Relaxed structures from a DFT study of Pd on Si's site at the Frank partial of interstitial type in Si (Fd-3m)

They can include metastable forms and reference structures, such as a clean host or a free molecule. Learned potentials proposed many of the starting structures, and made any amorphous part.

The defect in the dipole's cell (PdSi623, charge -1, net moment 1 μB), relaxed in r2SCAN:
624
Lattice="20.0514 -20.3168 -0.0005 20.2121 20.3168 -0.0013 0 0 15.3992" pbc="T T T"
Si 25.352 -12.399 0.015
Si 25.369 -10.058 0.049
Si 18.647 -9.761 0.018
Si 14.117 -9.163 0.007
Si 20.895 -9.013 0.035
Si 14.138 -6.77 0.043
Si 25.567 6.793 0.042
Si 18.797 9.021 0.035
Si 25.58 9.185 0.003
Si 21.045 9.773 0.016
Si 14.329 12.4 0.018
Si 27.652 -9.533 0.087
Si 27.654 -7.157 0.097
Si 20.925 -6.662 0.07
Si 29.925 -6.611 0.08
Si 23.202 -5.977 0.086
Si 16.374 -5.897 0.065
Si 29.925 -4.242 0.128
Si 23.254 -3.601 0.118
Si 16.392 -3.517 0.113
Si 25.537 -2.901 0.145
Si 11.803 -2.811 0.119
Si 18.673 -2.737 0.119
Si 21.051 2.75 0.119
Si 27.881 2.797 0.094
Si 23.33 3.53 0.112
Si 16.457 3.603 0.132
Si 23.335 5.912 0.061
Si 16.497 5.979 0.092
Si 9.777 6.558 0.124
Si 18.777 6.669 0.072
Si 12.042 7.138 0.109
Si 12.037 9.518 0.088
Si 14.32 10.056 0.052
Si 25.487 -0.479 0.214
Si 18.729 -0.364 0.184
Si 21.01 0.377 0.182
Si 14.169 2.893 0.16
Si 9.757 4.162 0.172
Si 14.181 0.472 0.274
Si 11.918 -0.295 0.425
Si 27.715 0.265 0.392
Si 8.293 -1.336 1.474
Si 6.005 -1.134 1.602
Si 31.23 1.297 1.573
Si 33.625 -1.115 1.741
Si 5.947 1.127 1.659
Si 33.548 1.143 1.668
Si 3.835 1.956 1.746
Si 37.791 1.977 1.749
Si 22.072 18.352 1.74
Si 19.728 -19.147 1.762
Si 17.55 -15.997 1.849
Si 6.383 -4.762 1.843
Si 8.502 -3.631 1.842
Si 35.758 -1.933 1.781
Si 22.122 16.01 1.839
Si 19.923 19.159 1.764
Si 24.113 -16.062 1.873
Si 19.745 -15.205 1.863
Si 26.439 -13.254 1.94
Si 13.07 -13.213 1.877
Si 19.748 -12.874 1.901
Si 15.255 -12.234 1.895
Si 21.983 -12.148 1.919
Si 15.272 -9.874 1.929
Si 10.809 -9.568 1.896
Si 17.502 -9.017 1.947
Si 10.857 -7.19 1.89
Si 33.313 -4.728 1.896
Si 35.605 -4.242 1.873
Si 31.155 3.628 1.853
Si 6.358 4.738 1.898
Si 33.28 4.774 1.853
Si 28.843 7.221 1.892
Si 22.195 9.033 1.943
Si 28.887 9.599 1.893
Si 24.422 9.895 1.924
Si 17.7 12.156 1.918
Si 24.428 12.252 1.888
Si 19.934 12.886 1.898
Si 26.612 13.229 1.868
Si 13.24 13.26 1.941
Si 19.927 15.217 1.858
Si 28.738 -10.445 2.018
Si 22.009 -9.813 1.956
Si 24.283 -9.188 1.976
Si 30.992 -7.504 2.019
Si 24.315 -6.827 2.003
Si 17.526 -6.654 1.985
Si 26.591 -6.208 2.02
Si 12.981 -6.029 1.971
Si 19.79 -5.879 1.999
Si 26.689 -3.81 2.032
Si 12.972 -3.592 2.034
Si 19.832 -3.514 2.038
Si 28.955 -3.127 1.991
Si 15.235 -2.735 2.045
Si 24.5 2.745 2.039
Si 19.894 3.528 2.04
Si 26.761 3.609 2.03
Si 19.921 5.893 2
Si 26.727 6.047 1.968
Si 13.109 6.204 2.038
Si 22.183 6.67 1.981
Si 15.389 6.826 2.014
Si 8.693 7.493 2.034
Si 15.408 9.19 1.979
Si 17.683 9.819 1.956
Si 10.954 10.437 2.017
Si 22.124 -2.785 2.05
Si 22.17 -0.408 2.115
Si 17.584 0.421 2.115
Si 17.604 2.798 2.059
Si 10.792 3.155 2.132
Si 13.073 3.797 2.076
Si 15.315 -0.34 2.171
Si 24.453 0.344 2.154
Pd 28.854 -0.735 2.299
Si 10.877 0.717 2.426
Si 8.822 -0.067 3.337
Si 5.024 -1.923 3.549
Si 30.688 0.127 3.527
Si 7.147 1.597 3.579
Si 34.619 1.938 3.57
Si 20.745 -18.343 3.69
Si 32.411 -1.565 3.672
Si 2.868 -1.157 3.655
Si 36.815 -1.142 3.68
Si 2.832 1.156 3.67
Si 36.778 1.172 3.66
Si 18.904 18.356 3.69
Si 20.824 -16.001 3.782
Si 23.042 -15.264 3.8
Si 16.454 -15.228 3.777
Si 23.075 -12.951 3.841
Si 16.427 -12.905 3.815
Si 18.641 -12.096 3.83
Si 11.959 -10.221 3.823
Si 9.708 -6.535 3.805
Si 5.177 -4.212 3.759
Si 9.727 -4.145 3.79
Si 32.222 -3.873 3.819
Si 7.442 3.881 3.82
Si 29.985 4.212 3.812
Si 34.495 4.231 3.767
Si 29.995 6.588 3.814
Si 32.128 7.735 3.807
Si 27.741 10.257 3.819
Si 21.047 12.114 3.825
Si 27.784 12.621 3.798
Si 23.259 12.925 3.809
Si 16.607 12.961 3.839
Si 23.22 15.246 3.769
Si 16.631 15.275 3.797
Si 18.847 16.013 3.778
Si 25.355 -12.394 3.866
Si 25.373 -10.052 3.899
Si 18.654 -9.754 3.868
Si 27.657 -9.523 3.94
Si 14.12 -9.158 3.857
Si 20.904 -9.003 3.884
Si 27.656 -7.142 3.944
Si 14.14 -6.767 3.893
Si 20.94 -6.649 3.919
Si 23.223 -5.959 3.93
Si 16.376 -5.895 3.913
Si 29.906 -4.156 3.934
Si 23.336 5.912 3.908
Si 16.497 5.979 3.942
Si 18.777 6.669 3.921
Si 25.568 6.794 3.888
Si 18.797 9.021 3.884
Si 25.581 9.187 3.851
Si 12.036 9.52 3.94
Si 21.046 9.773 3.864
Si 14.319 10.056 3.902
Si 14.328 12.401 3.865
Si 29.916 -6.552 3.956
Si 23.298 -3.577 3.96
Si 16.394 -3.515 3.961
Si 25.605 -2.88 3.958
Si 11.802 -2.811 3.969
Si 18.675 -2.736 3.966
Si 25.749 -0.457 4.03
Si 18.733 -0.364 4.03
Si 21.016 0.377 4.023
Si 21.055 2.75 3.965
Si 14.169 2.893 4.01
Si 27.939 2.897 3.999
Si 23.335 3.53 3.951
Si 16.457 3.603 3.981
Si 9.756 4.162 4.022
Si 9.776 6.559 3.974
Si 12.041 7.139 3.96
Si 14.18 0.472 4.123
Si 28.095 0.421 4.215
Si 11.917 -0.295 4.274
Si 8.291 -1.336 5.325
Si 31.425 1.403 5.405
Si 6.003 -1.134 5.452
Si 33.708 -1.111 5.544
Si 5.944 1.127 5.509
Si 33.697 1.153 5.501
Si 19.728 -19.145 5.61
Si 35.819 -1.945 5.605
Si 3.833 1.956 5.596
Si 37.791 1.981 5.595
Si 22.07 18.353 5.588
Si 19.921 19.16 5.61
Si 24.113 -16.062 5.722
Si 17.552 -15.994 5.696
Si 19.748 -15.202 5.711
Si 13.087 -13.192 5.73
Si 15.268 -12.221 5.746
Si 10.81 -9.566 5.747
Si 10.857 -7.188 5.741
Si 6.382 -4.761 5.693
Si 33.316 -4.729 5.742
Si 35.612 -4.246 5.72
Si 8.502 -3.631 5.691
Si 31.2 3.694 5.721
Si 6.358 4.739 5.748
Si 33.317 4.803 5.71
Si 28.841 7.231 5.749
Si 28.886 9.606 5.748
Si 24.428 12.252 5.737
Si 19.934 12.886 5.746
Si 26.612 13.23 5.718
Si 19.928 15.218 5.706
Si 22.122 16.012 5.687
Si 26.44 -13.253 5.79
Si 19.752 -12.87 5.75
Si 21.987 -12.142 5.768
Si 15.279 -9.865 5.779
Si 22.015 -9.805 5.806
Si 24.291 -9.177 5.825
Si 17.508 -9.011 5.796
Si 17.531 -6.649 5.833
Si 12.981 -6.028 5.821
Si 19.796 -5.874 5.846
Si 19.921 5.893 5.848
Si 26.717 6.075 5.829
Si 22.183 6.67 5.829
Si 22.196 9.033 5.792
Si 15.408 9.19 5.828
Si 17.683 9.82 5.805
Si 24.422 9.895 5.773
Si 17.7 12.156 5.766
Si 13.244 13.261 5.789
Si 28.74 -10.443 5.868
Si 30.994 -7.496 5.865
Si 24.321 -6.811 5.855
Si 26.602 -6.193 5.873
Si 26.653 -3.781 5.899
Si 12.973 -3.592 5.883
Si 19.841 -3.509 5.881
Si 28.926 -3.123 5.927
Si 22.139 -2.78 5.886
Si 15.236 -2.735 5.893
Si 22.212 -0.403 5.925
Si 24.52 0.347 5.936
Si 17.606 2.798 5.906
Si 24.5 2.752 5.88
Si 19.895 3.529 5.885
Si 26.738 3.65 5.892
Si 13.072 3.797 5.925
Si 13.108 6.204 5.888
Si 15.388 6.826 5.863
Si 8.693 7.495 5.884
Si 10.955 10.442 5.868
Si 15.315 -0.341 6.019
Si 17.585 0.421 5.96
Si 10.791 3.154 5.982
Si 28.845 -0.667 6.289
Si 10.874 0.717 6.276
Si 8.819 -0.066 7.187
Si 30.878 0.098 7.243
Si 5.022 -1.922 7.399
Si 7.143 1.597 7.43
Si 34.661 1.947 7.442
Si 20.742 -18.342 7.541
Si 32.541 -1.574 7.481
Si 2.865 -1.156 7.505
Si 36.824 -1.142 7.53
Si 2.83 1.156 7.521
Si 36.808 1.172 7.524
Si 18.911 18.356 7.541
Si 20.824 -16 7.632
Si 23.042 -15.263 7.65
Si 16.467 -15.223 7.631
Si 5.176 -4.211 7.608
Si 9.726 -4.144 7.64
Si 34.513 4.239 7.625
Si 27.782 12.624 7.649
Si 23.22 15.247 7.618
Si 16.635 15.274 7.648
Si 18.851 16.013 7.627
Si 16.433 -12.901 7.667
Si 23.077 -12.949 7.691
Si 25.357 -12.391 7.715
Si 18.645 -12.095 7.68
Si 11.957 -10.224 7.674
Si 25.375 -10.047 7.748
Si 18.654 -9.754 7.718
Si 14.119 -9.159 7.707
Si 20.902 -9.005 7.734
Si 14.14 -6.768 7.742
Si 9.708 -6.534 7.656
Si 32.247 -3.866 7.669
Si 7.441 3.881 7.669
Si 29.966 4.188 7.66
Si 29.986 6.575 7.667
Si 25.56 6.808 7.746
Si 32.124 7.729 7.657
Si 18.798 9.021 7.732
Si 25.576 9.196 7.706
Si 21.045 9.773 7.713
Si 27.739 10.262 7.673
Si 21.047 12.114 7.674
Si 14.331 12.4 7.714
Si 23.259 12.926 7.658
Si 16.61 12.959 7.689
Si 27.66 -9.518 7.789
Si 27.658 -7.134 7.797
Si 20.933 -6.654 7.769
Si 29.92 -6.548 7.803
Si 23.212 -5.965 7.783
Si 16.377 -5.895 7.762
Si 29.933 -4.146 7.832
Si 23.264 -3.588 7.817
Si 16.396 -3.515 7.808
Si 25.551 -2.879 7.835
Si 11.802 -2.811 7.818
Si 18.679 -2.736 7.81
Si 21.035 0.376 7.848
Si 21.052 2.75 7.811
Si 27.899 2.845 7.823
Si 23.33 3.528 7.798
Si 16.457 3.602 7.828
Si 23.334 5.913 7.757
Si 16.497 5.978 7.79
Si 9.776 6.558 7.824
Si 18.776 6.669 7.769
Si 12.041 7.138 7.809
Si 12.037 9.52 7.789
Si 14.32 10.055 7.751
Si 25.548 -0.454 7.948
Si 18.745 -0.364 7.865
Si 14.17 2.891 7.857
Si 9.756 4.162 7.872
Si 14.179 0.471 7.97
Si 11.916 -0.296 8.123
Si 27.798 0.322 8.131
Si 8.287 -1.335 9.175
Si 31.391 1.36 9.222
Si 5.998 -1.133 9.304
Si 33.676 1.156 9.343
Si 33.734 -1.106 9.41
Si 5.939 1.127 9.361
Si 3.827 1.955 9.449
Si 22.071 18.352 9.441
Si 19.737 -19.146 9.469
Si 6.381 -4.759 9.544
Si 8.501 -3.63 9.542
Si 35.839 -1.944 9.464
Si 37.804 1.98 9.461
Si 22.123 16.011 9.538
Si 19.922 19.16 9.465
Si 24.111 -16.062 9.573
Si 17.557 -15.993 9.551
Si 19.751 -15.203 9.563
Si 26.44 -13.253 9.639
Si 13.081 -13.202 9.579
Si 19.753 -12.871 9.602
Si 15.264 -12.227 9.596
Si 21.988 -12.143 9.619
Si 15.275 -9.87 9.629
Si 10.809 -9.567 9.597
Si 17.504 -9.015 9.646
Si 10.857 -7.189 9.59
Si 33.325 -4.73 9.595
Si 35.619 -4.245 9.572
Si 31.189 3.661 9.558
Si 6.357 4.739 9.597
Si 33.307 4.789 9.557
Si 28.838 7.226 9.599
Si 22.193 9.034 9.641
Si 28.885 9.603 9.597
Si 24.418 9.902 9.626
Si 17.702 12.154 9.616
Si 24.425 12.258 9.589
Si 19.935 12.885 9.597
Si 26.61 13.233 9.57
Si 13.249 13.259 9.639
Si 19.929 15.217 9.557
Si 28.74 -10.442 9.717
Si 22.013 -9.807 9.656
Si 24.288 -9.181 9.676
Si 30.997 -7.491 9.716
Si 24.313 -6.816 9.706
Si 17.525 -6.654 9.684
Si 26.594 -6.199 9.727
Si 12.981 -6.028 9.67
Si 19.788 -5.88 9.697
Si 12.973 -3.592 9.732
Si 19.824 -3.516 9.735
Si 22.113 -2.786 9.745
Si 15.237 -2.736 9.741
Si 24.475 2.752 9.737
Si 19.891 3.528 9.732
Si 26.731 3.622 9.734
Si 19.919 5.893 9.696
Si 26.717 6.06 9.671
Si 13.11 6.199 9.735
Si 22.18 6.67 9.678
Si 15.39 6.824 9.712
Si 8.693 7.495 9.733
Si 15.41 9.187 9.677
Si 17.684 9.818 9.655
Si 10.955 10.444 9.714
Si 26.631 -3.79 9.756
Si 28.909 -3.147 9.804
Si 22.136 -0.408 9.8
Si 17.588 0.421 9.799
Si 24.399 0.353 9.84
Si 17.603 2.797 9.754
Si 10.793 3.153 9.831
Si 13.074 3.794 9.773
Si 15.317 -0.341 9.862
Si 28.82 -0.706 10.116
Si 10.877 0.716 10.124
Si 8.822 -0.066 11.036
Si 30.849 0.083 11.078
Si 5.018 -1.921 11.252
Si 32.523 -1.582 11.322
Si 7.146 1.596 11.277
Si 34.633 1.94 11.297
Si 20.738 -18.344 11.404
Si 2.86 -1.157 11.361
Si 36.825 -1.142 11.394
Si 2.827 1.156 11.378
Si 36.788 1.172 11.374
Si 18.912 18.357 11.399
Si 20.824 -16.002 11.485
Si 23.041 -15.264 11.501
Si 16.46 -15.228 11.481
Si 23.075 -12.951 11.541
Si 16.428 -12.906 11.517
Si 18.641 -12.099 11.53
Si 11.955 -10.229 11.523
Si 9.708 -6.534 11.505
Si 5.175 -4.21 11.46
Si 9.728 -4.145 11.489
Si 32.243 -3.875 11.518
Si 7.442 3.88 11.518
Si 29.962 4.171 11.502
Si 34.503 4.233 11.476
Si 29.986 6.562 11.511
Si 32.121 7.724 11.506
Si 27.738 10.26 11.521
Si 21.046 12.114 11.526
Si 27.783 12.623 11.498
Si 23.257 12.927 11.511
Si 16.612 12.958 11.539
Si 23.218 15.248 11.471
Si 16.638 15.273 11.499
Si 18.853 16.013 11.478
Si 25.355 -12.394 11.565
Si 25.372 -10.051 11.599
Si 18.65 -9.758 11.568
Si 27.657 -9.523 11.639
Si 14.117 -9.162 11.557
Si 20.898 -9.01 11.584
Si 27.654 -7.141 11.649
Si 14.137 -6.77 11.592
Si 20.926 -6.659 11.619
Si 23.205 -5.971 11.635
Si 16.372 -5.898 11.613
Si 23.328 5.916 11.608
Si 16.498 5.978 11.641
Si 18.777 6.668 11.621
Si 25.559 6.801 11.588
Si 18.797 9.02 11.584
Si 25.576 9.192 11.551
Si 12.04 9.511 11.63
Si 21.045 9.772 11.565
Si 14.322 10.052 11.599
Si 14.335 12.396 11.563
Si 29.919 -6.562 11.656
Si 29.93 -4.163 11.698
Si 23.25 -3.595 11.669
Si 16.389 -3.518 11.66
Si 25.535 -2.888 11.691
Si 11.804 -2.811 11.668
Si 18.668 -2.738 11.664
Si 18.712 -0.366 11.724
Si 20.983 0.378 11.714
Si 21.039 2.751 11.664
Si 27.89 2.83 11.668
Si 14.171 2.891 11.709
Si 23.316 3.534 11.653
Si 16.459 3.601 11.679
Si 9.756 4.161 11.721
Si 9.777 6.557 11.672
Si 12.043 7.132 11.654
Si 25.518 -0.463 11.794
Si 14.186 0.471 11.82
Si 11.921 -0.295 11.972
Si 27.774 0.304 11.954
Si 8.292 -1.336 13.023
Si 31.347 1.342 13.084
Si 6.004 -1.133 13.152
Si 5.947 1.127 13.209
Si 33.637 1.148 13.196
Si 19.713 -19.146 13.325
Si 35.812 -1.943 13.316
Si 33.698 -1.114 13.268
Si 3.836 1.955 13.297
Si 37.772 1.975 13.321
Si 22.063 18.354 13.298
Si 19.911 19.159 13.327
Si 24.113 -16.063 13.423
Si 17.548 -15.998 13.402
Si 19.745 -15.207 13.414
Si 13.076 -13.207 13.428
Si 15.259 -12.231 13.445
Si 10.808 -9.569 13.446
Si 10.857 -7.191 13.44
Si 6.382 -4.761 13.393
Si 33.325 -4.737 13.444
Si 35.617 -4.247 13.42
Si 8.503 -3.63 13.391
Si 31.178 3.649 13.406
Si 6.358 4.737 13.447
Si 33.296 4.783 13.407
Si 28.838 7.219 13.444
Si 28.886 9.597 13.444
Si 24.428 12.252 13.438
Si 19.933 12.886 13.448
Si 26.611 13.231 13.419
Si 19.927 15.218 13.409
Si 22.121 16.012 13.391
Si 26.439 -13.255 13.489
Si 19.748 -12.875 13.452
Si 21.983 -12.148 13.469
Si 15.273 -9.873 13.479
Si 22.008 -9.813 13.506
Si 24.283 -9.187 13.526
Si 17.501 -9.018 13.496
Si 17.522 -6.656 13.534
Si 12.98 -6.03 13.521
Si 19.784 -5.883 13.548
Si 19.92 5.893 13.55
Si 26.714 6.057 13.513
Si 22.181 6.67 13.533
Si 22.194 9.033 13.493
Si 15.408 9.189 13.528
Si 17.683 9.819 13.506
Si 24.421 9.895 13.475
Si 17.7 12.156 13.469
Si 13.249 13.253 13.485
Si 28.739 -10.449 13.566
Si 31.004 -7.527 13.553
Si 24.308 -6.824 13.556
Si 26.588 -6.21 13.577
Si 26.623 -3.802 13.605
Si 12.972 -3.593 13.583
Si 19.819 -3.519 13.586
Si 22.106 -2.79 13.599
Si 15.235 -2.736 13.594
Si 22.115 -0.412 13.643
Si 24.468 2.749 13.582
Si 17.603 2.798 13.609
Si 19.892 3.528 13.59
Si 26.723 3.622 13.578
Si 13.073 3.796 13.624
Si 13.109 6.203 13.586
Si 15.39 6.825 13.563
Si 8.692 7.491 13.582
Si 10.959 10.421 13.554
Si 28.901 -3.167 13.659
Si 15.314 -0.341 13.721
Si 17.583 0.421 13.665
Si 24.37 0.351 13.679
Si 10.793 3.154 13.681
Si 28.763 -0.725 13.956
Si 10.879 0.716 13.974
Si 8.824 -0.067 14.885
Si 30.782 0.054 14.941
Si 5.026 -1.923 15.099
Si 7.149 1.597 15.128
Si 20.746 -18.344 15.243
Si 32.474 -1.595 15.179
Si 2.869 -1.157 15.207
Si 2.833 1.156 15.221
Si 36.744 1.169 15.235
Si 34.574 1.925 15.168
Si 20.823 -16.002 15.333
Si 16.45 -15.233 15.331
Si 5.177 -4.211 15.309
Si 9.727 -4.145 15.339
Si 36.787 -1.145 15.255
Si 29.945 4.163 15.345
Si 34.492 4.224 15.326
Si 27.783 12.621 15.347
Si 23.22 15.247 15.319
Si 18.847 16.014 15.33
Si 18.884 18.359 15.256
Si 23.04 -15.266 15.35
Si 23.073 -12.953 15.391
Si 16.422 -12.91 15.367
Si 18.636 -12.102 15.38
Si 11.955 -10.229 15.372
Si 9.708 -6.535 15.355
Si 32.226 -3.895 15.358
Si 7.443 3.881 15.369
Si 29.986 6.556 15.358
Si 32.117 7.723 15.353
Si 27.74 10.257 15.369
Si 21.047 12.114 15.376
Si 23.259 12.925 15.359
Si 16.607 12.961 15.391
Si 16.632 15.277 15.352
